Relaxed structures from a DFT study of Cu substituting for Al at the Σ7 (321)[-111] symmetric tilt grain boundary in CsCl-type RuAl

They can include metastable forms and reference structures, such as a clean host or a free molecule. Learned potentials proposed many of the starting structures, and made any amorphous part.

A periodic cell (Al89CuRu90), relaxed in r2SCAN with the first 24 atoms held:
180
Lattice="8.6113 -6.4441 0 6.889 6.4441 0 0 0 24.3946" pbc="T T T"
Ru 3.424 -1.049 1.202
Ru 8.591 -1.049 1.202
Ru 13.757 -1.049 1.202
Al 6.037 -1.088 1.291
Al 11.203 -1.088 1.291
Al 7.759 5.356 1.291
Al 5.936 -0.895 22.916
Al 11.103 -0.895 22.916
Al 7.659 5.549 22.916
Ru 3.324 -0.909 22.984
Ru 8.491 -0.909 22.984
Ru 13.658 -0.909 22.984
Al 4.276 -3.051 24.081
Al 9.443 -3.051 24.081
Al 5.999 3.393 24.081
Ru 6.864 -3.088 24.207
Ru 12.03 -3.088 24.207
Ru 8.586 3.356 24.207
Al 7.646 -5.486 24.324
Al 4.201 0.958 24.324
Al 9.368 0.958 24.324
Ru 1.652 1.001 24.379
Ru 6.818 1.001 24.379
Ru 11.985 1.001 24.379
Ru 8.754 -5.125 2.075
Ru 5.311 1.322 2.075
Ru 10.478 1.321 2.075
Al 2.76 1.316 2.185
Al 7.927 1.317 2.184
Al 13.093 1.315 2.185
Ru 5.089 -2.872 2.712
Ru 10.256 -2.872 2.712
Ru 6.811 3.571 2.713
Al 7.678 -2.841 2.762
Al 4.234 3.604 2.766
Al 9.4 3.604 2.765
Ru 1.731 -0.534 3.625
Al 4.326 -0.532 3.637
Ru 6.897 -0.532 3.622
Al 9.493 -0.533 3.635
Ru 12.064 -0.534 3.625
Al 14.659 -0.535 3.637
Al 9.541 -4.662 4.488
Ru 6.95 -4.648 4.465
Ru 3.504 1.796 4.465
Al 6.094 1.783 4.492
Ru 8.672 1.796 4.464
Al 11.264 1.785 4.49
Ru 3.441 -2.367 5.183
Al 6.007 -2.374 5.164
Ru 8.607 -2.368 5.176
Al 11.174 -2.375 5.168
Ru 5.161 4.078 5.185
Al 7.73 4.069 5.168
Al 2.609 -0.06 6.018
Ru 5.191 -0.061 6.021
Al 7.774 -0.061 6.013
Ru 10.36 -0.057 6.013
Al 12.944 -0.056 6.019
Ru 6.914 6.383 6.016
Al 7.816 -4.195 6.867
Ru 10.383 -4.199 6.855
Ru 6.94 2.247 6.859
Ru 12.108 2.249 6.862
Al 4.367 2.25 6.868
Al 9.537 2.253 6.866
Al 9.472 -1.894 7.543
Al 4.302 -1.898 7.561
Ru 6.897 -1.915 7.573
Ru 12.062 -1.903 7.579
Al 6.026 4.55 7.558
Ru 8.616 4.533 7.583
Al 0.881 0.385 8.401
Ru 3.47 0.404 8.419
Al 6.046 0.389 8.402
Ru 8.642 0.406 8.404
Al 11.213 0.389 8.404
Ru 13.81 0.41 8.419
Al 11.342 -3.699 9.245
Al 6.163 -3.706 9.264
Ru 8.76 -3.699 9.286
Ru 5.29 2.741 9.288
Al 7.878 2.738 9.258
Ru 10.449 2.731 9.294
Al 2.49 -1.458 9.911
Al 7.648 -1.453 9.896
Al 12.819 -1.451 9.908
Ru 5.098 -1.475 9.976
Ru 10.241 -1.477 9.976
Ru 6.816 4.975 9.983
Al 7.816 -5.458 10.736
Al 9.53 0.949 10.728
Al 4.386 0.956 10.716
Ru 1.808 1.006 10.808
Ru 6.985 0.962 10.793
Ru 12.13 0.97 10.806
Cu 9.458 -3.369 12.029
Al 6.027 3.082 12.01
Al 11.201 3.124 12.026
Ru 6.866 -3.295 12.073
Ru 8.647 -0.971 12.139
Al 11.27 -0.963 12.119
Ru 3.468 -0.91 12.138
Al 6.078 -0.912 12.12
Ru 13.834 -0.932 12.144
Ru 3.457 3.075 12.051
Ru 8.608 3.115 12.069
Al 7.823 5.531 12.12
Ru 6.944 1.034 13.41
Ru 12.089 1.035 13.401
Ru 1.776 1.073 13.391
Al 7.778 -5.363 13.483
Al 9.489 1.039 13.49
Al 4.349 1.052 13.498
Al 2.428 -1.351 14.342
Ru 5.04 -1.375 14.265
Ru 10.186 -1.376 14.262
Al 12.754 -1.345 14.349
Ru 6.754 5.076 14.26
Al 7.589 -1.348 14.355
Ru 8.722 -3.593 14.926
Ru 10.416 2.841 14.912
Ru 5.261 2.854 14.918
Al 6.121 -3.62 14.955
Al 11.3 -3.611 14.973
Al 7.84 2.825 14.961
Al 0.843 0.506 15.821
Ru 3.434 0.515 15.803
Al 6.008 0.509 15.821
Ru 8.603 0.516 15.82
Al 11.173 0.507 15.821
Ru 13.772 0.518 15.806
Ru 8.561 4.647 16.644
Al 4.248 -1.787 16.676
Ru 6.841 -1.802 16.654
Al 9.417 -1.783 16.691
Ru 12.006 -1.792 16.651
Al 5.971 4.661 16.683
Al 7.765 -4.077 17.361
Ru 10.332 -4.081 17.373
Al 4.319 2.37 17.358
Ru 6.887 2.364 17.37
Al 9.486 2.373 17.36
Ru 12.055 2.365 17.367
Ru 8.588 -6.377 18.208
Al 2.561 0.067 18.203
Ru 5.141 0.067 18.203
Al 7.725 0.067 18.209
Ru 10.309 0.071 18.211
Al 12.896 0.071 18.204
Ru 3.39 -2.237 19.044
Al 5.96 -2.241 19.047
Al 11.127 -2.242 19.045
Ru 5.111 4.207 19.046
Al 7.684 4.203 19.044
Ru 8.556 -2.238 19.05
Ru 6.878 -4.516 19.769
Al 9.467 -4.529 19.762
Ru 3.433 1.928 19.769
Al 6.022 1.916 19.76
Ru 8.6 1.929 19.769
Al 11.19 1.918 19.761
Ru 1.68 -0.387 20.59
Al 4.272 -0.369 20.592
Ru 6.846 -0.386 20.593
Al 9.438 -0.369 20.595
Ru 12.013 -0.387 20.59
Al 14.606 -0.369 20.593
Al 9.35 3.735 21.45
Ru 5.058 -2.697 21.47
Al 7.627 -2.709 21.452
Ru 10.226 -2.697 21.47
Al 4.184 3.735 21.451
Ru 6.781 3.747 21.469
Al 2.627 1.485 22.093
Al 7.795 1.486 22.094
Al 12.961 1.484 22.093
Ru 8.637 -4.948 22.176
Ru 5.193 1.496 22.176
Ru 10.36 1.496 22.176

A periodic cell (Al89CuRu90), relaxed in r2SCAN with the first 24 atoms held:
180
Lattice="8.6113 -6.4441 0 6.889 6.4441 0 0 0 24.3946" pbc="T T T"
Ru 3.424 -1.049 1.202
Ru 8.591 -1.049 1.202
Ru 13.757 -1.049 1.202
Al 6.037 -1.088 1.291
Al 11.203 -1.088 1.291
Al 7.759 5.356 1.291
Al 5.936 -0.895 22.916
Al 11.103 -0.895 22.916
Al 7.659 5.549 22.916
Ru 3.324 -0.909 22.984
Ru 8.491 -0.909 22.984
Ru 13.658 -0.909 22.984
Al 4.276 -3.051 24.081
Al 9.443 -3.051 24.081
Al 5.999 3.393 24.081
Ru 6.864 -3.088 24.207
Ru 12.03 -3.088 24.207
Ru 8.586 3.356 24.207
Al 7.646 -5.486 24.324
Al 4.201 0.958 24.324
Al 9.368 0.958 24.324
Ru 1.652 1.001 24.379
Ru 6.818 1.001 24.379
Ru 11.985 1.001 24.379
Ru 8.756 -5.123 2.075
Ru 5.311 1.321 2.075
Ru 10.477 1.323 2.076
Al 2.761 1.315 2.185
Al 7.927 1.32 2.185
Al 13.095 1.317 2.184
Ru 5.088 -2.872 2.71
Ru 10.255 -2.873 2.709
Ru 6.81 3.575 2.719
Al 7.677 -2.841 2.762
Al 4.233 3.604 2.763
Al 9.4 3.606 2.772
Ru 1.729 -0.53 3.627
Al 4.325 -0.534 3.636
Ru 6.898 -0.533 3.622
Al 9.492 -0.533 3.636
Ru 12.064 -0.53 3.623
Al 14.66 -0.531 3.639
Al 9.542 -4.658 4.492
Ru 6.95 -4.645 4.466
Ru 3.507 1.796 4.466
Al 6.098 1.786 4.491
Ru 8.673 1.795 4.468
Al 11.262 1.787 4.492
Ru 3.442 -2.364 5.189
Al 6.005 -2.373 5.164
Ru 8.604 -2.369 5.179
Al 11.17 -2.374 5.154
Ru 5.158 4.077 5.183
Al 7.732 4.072 5.172
Al 2.607 -0.056 6.02
Ru 5.192 -0.057 6.015
Al 7.777 -0.059 6.014
Ru 10.364 -0.06 6.018
Al 12.947 -0.053 6.019
Ru 6.915 6.393 6.02
Al 7.812 -4.201 6.877
Ru 10.391 -4.185 6.863
Ru 6.943 2.245 6.86
Ru 12.109 2.247 6.861
Al 4.375 2.255 6.87
Al 9.537 2.256 6.867
Al 9.467 -1.891 7.543
Al 6.028 4.544 7.545
Al 4.305 -1.892 7.561
Ru 6.895 -1.91 7.572
Ru 12.061 -1.902 7.567
Ru 8.619 4.542 7.585
Al 0.883 0.401 8.403
Ru 3.476 0.419 8.414
Al 6.045 0.39 8.394
Ru 8.644 0.407 8.412
Al 11.218 0.39 8.409
Ru 13.803 0.377 8.439
Al 6.161 -3.7 9.248
Ru 8.739 -3.687 9.284
Al 11.352 -3.676 9.275
Al 7.888 2.748 9.252
Ru 10.455 2.742 9.294
Ru 5.31 2.759 9.303
Cu 12.787 -1.49 9.944
Al 2.487 -1.445 9.904
Al 7.639 -1.444 9.898
Ru 5.098 -1.463 9.979
Ru 10.239 -1.46 9.968
Ru 6.78 4.985 9.971
Al 7.833 -5.46 10.73
Al 4.375 0.966 10.727
Al 9.54 0.97 10.726
Ru 1.82 0.983 10.796
Ru 6.968 0.981 10.783
Ru 12.169 0.972 10.788
Al 9.481 -3.361 12.047
Al 11.203 3.089 12.018
Ru 6.893 -3.324 12.073
Ru 3.489 -0.947 12.141
Al 6.109 -0.921 12.117
Ru 8.675 -0.948 12.127
Al 11.3 -0.943 12.087
Ru 13.828 -0.94 12.121
Ru 3.446 3.093 12.129
Al 6.033 3.089 12.069
Ru 8.615 3.115 12.062
Al 7.822 5.523 12.108
Ru 1.765 1.028 13.42
Ru 6.938 1.029 13.409
Ru 12.095 1.034 13.396
Al 7.766 -5.405 13.492
Al 4.331 1.04 13.504
Al 9.492 1.054 13.493
Ru 10.217 -1.361 14.24
Ru 5.047 -1.37 14.261
Al 7.606 -1.352 14.348
Al 12.778 -1.35 14.34
Ru 6.765 5.072 14.252
Al 2.43 -1.349 14.354
Ru 8.688 -3.605 14.912
Ru 5.247 2.839 14.923
Ru 10.413 2.849 14.914
Al 6.108 -3.624 14.958
Al 11.276 -3.615 14.956
Al 7.832 2.824 14.967
Al 0.835 0.504 15.824
Ru 3.432 0.515 15.819
Al 6.008 0.506 15.822
Ru 8.602 0.516 15.814
Al 11.174 0.511 15.814
Ru 13.765 0.515 15.813
Ru 6.839 -1.801 16.648
Ru 12.005 -1.797 16.642
Al 4.248 -1.787 16.677
Al 9.416 -1.789 16.663
Ru 8.561 4.646 16.654
Al 5.972 4.657 16.672
Al 7.762 -4.076 17.358
Ru 10.33 -4.081 17.368
Al 4.317 2.372 17.361
Ru 6.885 2.362 17.372
Al 9.486 2.37 17.359
Ru 12.052 2.364 17.371
Ru 8.584 -6.379 18.208
Al 2.558 0.067 18.209
Ru 5.141 0.066 18.208
Al 7.725 0.065 18.205
Ru 10.307 0.065 18.204
Al 12.891 0.066 18.203
Ru 3.391 -2.239 19.047
Al 5.962 -2.242 19.045
Ru 8.559 -2.238 19.04
Al 11.129 -2.243 19.041
Ru 5.113 4.207 19.043
Al 7.683 4.201 19.047
Ru 6.878 -4.518 19.768
Al 9.467 -4.528 19.759
Ru 3.433 1.927 19.769
Al 6.022 1.915 19.761
Ru 8.601 1.927 19.769
Al 11.189 1.914 19.76
Ru 1.679 -0.387 20.592
Al 4.272 -0.371 20.594
Ru 6.847 -0.388 20.591
Al 9.438 -0.371 20.591
Ru 12.013 -0.388 20.59
Al 14.605 -0.371 20.593
Al 7.629 -2.709 21.447
Al 4.184 3.735 21.448
Ru 5.059 -2.698 21.47
Ru 10.226 -2.697 21.468
Ru 6.781 3.746 21.47
Al 9.351 3.735 21.45
Al 2.627 1.485 22.094
Al 7.794 1.485 22.093
Al 12.961 1.484 22.094
Ru 8.637 -4.948 22.175
Ru 5.193 1.496 22.176
Ru 10.359 1.496 22.175

A slab (Al89CuRu90, net moment 10.7 μB), relaxed in r2SCAN with the first 24 atoms held:
180
Lattice="8.6113 -6.4441 0 6.889 6.4441 0 0 0 36.19" pbc="T T F"
Al 6.046 -1.102 15.931
Al 11.212 -1.102 15.931
Al 7.768 5.342 15.931
Ru 3.434 -1.059 16.024
Ru 8.601 -1.059 16.024
Ru 13.768 -1.059 16.024
Ru 1.659 0.991 17.229
Ru 6.826 0.991 17.229
Ru 11.992 0.991 17.229
Al 7.652 -5.491 17.29
Al 4.207 0.953 17.29
Al 9.374 0.953 17.29
Ru 6.867 -3.093 17.421
Ru 12.033 -3.093 17.421
Ru 8.589 3.351 17.421
Al 4.282 -3.061 17.555
Al 9.449 -3.061 17.555
Al 6.005 3.383 17.555
Ru 3.332 -0.911 18.633
Ru 8.499 -0.911 18.633
Ru 13.665 -0.911 18.633
Al 5.945 -0.894 18.704
Al 11.111 -0.894 18.704
Al 7.667 5.55 18.704
Cu 4.149 0.833 6.418
Al 7.601 -5.654 6.497
Al 9.324 0.773 6.503
Ru 1.599 0.732 6.643
Ru 6.731 0.747 6.614
Ru 11.941 0.764 6.586
Al 2.711 -1.568 7.236
Ru 10.417 -1.435 7.223
Ru 6.986 5.03 7.24
Al 7.854 -1.531 7.287
Al 13.017 -1.514 7.28
Ru 5.273 -1.377 7.255
Ru 8.797 -3.829 7.877
Ru 5.373 2.634 7.863
Ru 10.507 2.618 7.874
Al 6.176 -3.719 7.973
Al 11.378 -3.72 7.967
Al 7.909 2.699 7.996
Ru 3.453 0.357 8.75
Ru 8.634 0.36 8.843
Ru 13.794 0.373 8.841
Al 11.214 0.322 8.914
Al 0.856 0.322 8.962
Al 6.065 0.342 8.953
Ru 6.961 -1.956 9.624
Ru 12.128 -1.953 9.629
Al 4.364 -1.949 9.621
Al 9.536 -1.947 9.618
Al 6.085 4.505 9.62
Ru 8.687 4.496 9.619
Al 7.857 -4.229 10.349
Al 4.406 2.205 10.328
Al 9.577 2.216 10.345
Ru 10.434 -4.233 10.364
Ru 6.981 2.229 10.377
Ru 12.148 2.216 10.373
Al 2.619 -0.105 11.205
Ru 5.184 -0.1 11.217
Al 7.781 -0.107 11.223
Ru 10.363 -0.102 11.219
Al 12.95 -0.106 11.221
Ru 6.917 6.339 11.236
Ru 3.47 -2.402 12.017
Al 6.043 -2.4 12.046
Ru 8.639 -2.403 12.016
Al 11.207 -2.402 12.047
Ru 5.19 4.039 12.014
Al 7.767 4.043 12.049
Al 9.559 -4.679 12.73
Ru 3.52 1.763 12.746
Al 6.111 1.761 12.732
Al 11.278 1.762 12.732
Ru 6.965 -4.681 12.752
Ru 8.687 1.761 12.75
Ru 1.738 -0.558 13.599
Al 4.332 -0.573 13.593
Ru 6.901 -0.559 13.599
Al 9.498 -0.575 13.592
Ru 12.071 -0.56 13.602
Al 14.663 -0.578 13.599
Al 7.703 -2.862 14.442
Al 4.259 3.58 14.444
Al 9.424 3.581 14.443
Ru 5.11 -2.899 14.515
Ru 10.279 -2.899 14.517
Ru 6.834 3.544 14.515
Al 2.78 1.296 15.029
Al 7.945 1.294 15.03
Al 13.112 1.296 15.032
Ru 8.772 -5.152 15.141
Ru 5.327 1.294 15.143
Ru 10.495 1.293 15.142
Ru 8.64 -4.949 19.433
Ru 5.196 1.495 19.433
Ru 10.362 1.495 19.433
Al 2.628 1.492 19.509
Al 7.794 1.492 19.509
Al 12.961 1.492 19.509
Ru 5.069 -2.69 20.148
Ru 10.235 -2.69 20.148
Ru 6.791 3.754 20.148
Al 7.638 -2.707 20.17
Al 4.194 3.737 20.17
Al 9.36 3.737 20.17
Ru 1.688 -0.379 21.029
Al 4.283 -0.359 21.029
Ru 6.855 -0.379 21.029
Al 9.45 -0.359 21.029
Ru 12.022 -0.379 21.029
Al 14.616 -0.359 21.028
Ru 6.866 -4.51 21.832
Al 9.452 -4.52 21.842
Ru 3.421 1.934 21.832
Al 6.007 1.924 21.842
Ru 8.588 1.934 21.832
Al 11.174 1.924 21.842
Ru 3.393 -2.215 22.574
Al 5.965 -2.224 22.574
Ru 8.56 -2.215 22.574
Al 11.132 -2.224 22.574
Ru 5.115 4.229 22.573
Al 7.688 4.221 22.574
Ru 8.581 -6.359 23.431
Al 2.557 0.083 23.42
Ru 5.136 0.085 23.431
Al 7.724 0.083 23.42
Ru 10.303 0.085 23.431
Al 12.89 0.083 23.42
Al 7.729 -4.051 24.211
Ru 10.308 -4.065 24.221
Al 4.285 2.393 24.211
Ru 6.863 2.38 24.221
Al 9.452 2.393 24.211
Ru 12.03 2.38 24.221
Al 4.249 -1.766 24.972
Ru 6.831 -1.765 24.973
Al 9.416 -1.766 24.972
Ru 11.998 -1.765 24.973
Al 5.972 4.678 24.972
Ru 8.553 4.679 24.973
Al 0.865 0.547 25.844
Ru 3.437 0.548 25.814
Al 6.032 0.547 25.844
Ru 8.604 0.548 25.814
Al 11.198 0.547 25.844
Ru 13.77 0.548 25.814
Al 6.013 -3.605 26.61
Ru 8.601 -3.61 26.594
Al 11.18 -3.605 26.61
Ru 5.156 2.834 26.594
Al 7.735 2.839 26.61
Ru 10.323 2.834 26.594
Al 2.518 -1.329 27.286
Al 7.684 -1.329 27.286
Al 12.851 -1.329 27.286
Ru 5.104 -1.296 27.356
Ru 10.271 -1.296 27.356
Ru 6.826 5.148 27.356
Al 7.805 -5.405 28.2
Al 4.36 1.04 28.2
Al 9.527 1.04 28.2
Ru 1.802 0.967 28.323
Ru 6.969 0.967 28.323
Ru 12.136 0.967 28.323
Al 4.337 -3.182 28.936
Al 9.504 -3.182 28.936
Al 6.059 3.262 28.936
Ru 6.903 -3.088 28.988
Ru 12.07 -3.088 28.988
Ru 8.625 3.356 28.988
Ru 3.262 -0.9 29.62
Ru 8.429 -0.9 29.62
Ru 13.596 -0.9 29.62
Al 5.822 -0.876 29.695
Al 10.989 -0.876 29.695
Al 7.545 5.568 29.695

A slab (Al89CuRu90, net moment 10.9 μB), relaxed in r2SCAN with the first 24 atoms held:
180
Lattice="8.6113 -6.4441 0 6.889 6.4441 0 0 0 36.19" pbc="T T F"
Al 6.046 -1.102 15.931
Al 11.212 -1.102 15.931
Al 7.768 5.342 15.931
Ru 3.434 -1.059 16.024
Ru 8.601 -1.059 16.024
Ru 13.768 -1.059 16.024
Ru 1.659 0.991 17.229
Ru 6.826 0.991 17.229
Ru 11.992 0.991 17.229
Al 7.652 -5.491 17.29
Al 4.207 0.953 17.29
Al 9.374 0.953 17.29
Ru 6.867 -3.093 17.421
Ru 12.033 -3.093 17.421
Ru 8.589 3.351 17.421
Al 4.282 -3.061 17.555
Al 9.449 -3.061 17.555
Al 6.005 3.383 17.555
Ru 3.332 -0.911 18.633
Ru 8.499 -0.911 18.633
Ru 13.665 -0.911 18.633
Al 5.945 -0.894 18.704
Al 11.111 -0.894 18.704
Al 7.667 5.55 18.704
Al 7.63 -5.663 6.506
Al 4.186 0.781 6.506
Al 9.353 0.781 6.506
Ru 1.624 0.767 6.578
Ru 6.79 0.767 6.578
Ru 11.957 0.767 6.578
Ru 5.245 -1.435 7.225
Ru 10.412 -1.435 7.225
Ru 6.968 5.009 7.225
Al 2.676 -1.514 7.281
Al 7.843 -1.514 7.281
Al 13.01 -1.514 7.281
Ru 8.778 -3.811 7.876
Ru 5.334 2.633 7.876
Ru 10.5 2.633 7.876
Al 6.173 -3.741 7.994
Al 11.34 -3.742 7.994
Al 7.895 2.703 7.994
Ru 3.468 0.365 8.843
Ru 8.635 0.365 8.843
Ru 13.802 0.365 8.843
Al 0.883 0.329 8.906
Al 6.05 0.329 8.906
Al 11.217 0.329 8.906
Ru 6.952 -1.952 9.628
Ru 12.118 -1.952 9.628
Al 4.359 -1.943 9.615
Al 9.526 -1.943 9.615
Al 6.082 4.501 9.615
Ru 8.674 4.492 9.628
Al 7.851 -4.229 10.344
Al 4.407 2.216 10.344
Al 9.574 2.216 10.344
Ru 10.421 -4.228 10.375
Ru 6.976 2.216 10.375
Ru 12.143 2.216 10.375
Al 2.618 -0.106 11.22
Ru 5.199 -0.101 11.215
Al 7.785 -0.106 11.221
Ru 10.365 -0.101 11.215
Al 12.952 -0.106 11.22
Ru 6.921 6.343 11.215
Ru 3.467 -2.402 12.016
Al 6.037 -2.399 12.049
Ru 8.633 -2.402 12.016
Al 11.204 -2.399 12.049
Ru 5.189 4.042 12.016
Al 7.76 4.045 12.049
Al 9.552 -4.683 12.733
Al 6.108 1.761 12.733
Al 11.274 1.761 12.733
Ru 6.961 -4.679 12.75
Ru 3.517 1.765 12.75
Ru 8.684 1.765 12.75
Ru 1.737 -0.558 13.602
Al 4.332 -0.572 13.589
Ru 6.904 -0.558 13.602
Al 9.499 -0.572 13.589
Ru 12.071 -0.558 13.602
Al 14.666 -0.572 13.589
Al 7.701 -2.862 14.444
Al 4.257 3.582 14.444
Al 9.424 3.582 14.444
Ru 5.109 -2.897 14.514
Ru 10.275 -2.897 14.514
Ru 6.831 3.547 14.514
Al 2.778 1.297 15.032
Al 7.944 1.297 15.032
Al 13.111 1.297 15.032
Ru 8.77 -5.15 15.141
Ru 5.326 1.294 15.142
Ru 10.493 1.294 15.142
Ru 8.64 -4.949 19.433
Ru 5.195 1.496 19.434
Ru 10.363 1.494 19.434
Al 2.627 1.491 19.51
Al 7.794 1.492 19.508
Al 12.962 1.49 19.511
Ru 5.068 -2.691 20.146
Ru 10.235 -2.69 20.147
Ru 6.789 3.754 20.148
Al 7.638 -2.707 20.17
Al 4.193 3.738 20.171
Al 9.36 3.737 20.168
Ru 1.688 -0.38 21.029
Al 4.283 -0.358 21.029
Ru 6.856 -0.378 21.027
Al 9.45 -0.36 21.031
Ru 12.022 -0.378 21.03
Al 14.616 -0.359 21.029
Ru 6.867 -4.51 21.836
Al 9.451 -4.521 21.841
Ru 3.42 1.934 21.833
Al 6.006 1.924 21.844
Ru 8.588 1.934 21.829
Al 11.174 1.923 21.843
Ru 3.391 -2.216 22.572
Al 5.96 -2.226 22.564
Ru 8.558 -2.218 22.576
Al 11.13 -2.225 22.573
Ru 5.113 4.23 22.576
Al 7.685 4.219 22.572
Ru 8.583 -6.359 23.431
Al 2.559 0.084 23.421
Ru 5.138 0.082 23.432
Al 7.727 0.086 23.417
Ru 10.306 0.083 23.435
Al 12.896 0.086 23.425
Al 7.736 -4.057 24.226
Ru 10.303 -4.065 24.219
Al 4.286 2.392 24.21
Ru 6.866 2.379 24.221
Al 9.453 2.393 24.208
Ru 12.031 2.377 24.222
Al 4.246 -1.768 24.971
Ru 6.828 -1.772 24.951
Al 9.415 -1.772 24.974
Ru 11.994 -1.759 24.971
Al 5.971 4.683 24.972
Ru 8.55 4.679 24.97
Ru 3.439 0.546 25.819
Al 6.035 0.545 25.836
Ru 8.615 0.548 25.815
Al 0.867 0.551 25.847
Ru 13.779 0.554 25.83
Al 11.204 0.54 25.855
Al 6.008 -3.608 26.603
Ru 8.611 -3.602 26.639
Al 11.182 -3.605 26.585
Ru 5.164 2.837 26.59
Al 7.739 2.842 26.607
Ru 10.326 2.829 26.594
Al 7.652 -1.32 27.235
Al 2.51 -1.338 27.273
Al 12.847 -1.329 27.269
Ru 5.096 -1.301 27.358
Ru 10.237 -1.32 27.389
Ru 6.821 5.149 27.364
Al 7.838 -5.387 28.245
Al 4.403 1.033 28.182
Al 9.541 1.046 28.209
Ru 12.145 0.947 28.334
Ru 1.858 0.969 28.334
Ru 6.988 0.958 28.319
Al 4.345 -3.189 28.94
Ru 12.066 -3.116 28.942
Al 6.061 3.242 28.943
Cu 9.512 -3.203 29.014
Ru 6.913 -3.055 28.96
Ru 8.627 3.357 28.988
Ru 3.251 -0.887 29.6
Ru 8.393 -0.941 29.566
Ru 13.583 -0.922 29.608
Al 5.806 -0.864 29.704
Al 10.974 -0.94 29.711
Al 7.539 5.56 29.699
